First-principles data

Compound  Space group  Case  Method  Remark  Result
rhombohedral hafnium niobium nitride (Hf4NbN5)  R-3m, #166  -  PET-OMAD-S (machine-learned potential)  -  formation energy per atom -1.79 eV per atom
monoclinic BiSb3Se3Te3  Cm, #8  (010) surface, 6.3 Å film  PBE+D3(BJ)  doubtful: it includes the strain energy of another functional's geometry  surface energy 0.67 J m-2
PtS2  -  sheet  DFT-PBEsol  -  electron affinity 4.55 eV
monoclinic MoWS3Se  Pm, #6  freestanding sheet, 2 layers  HSEsol  doubtful  electron affinity 4.51 eV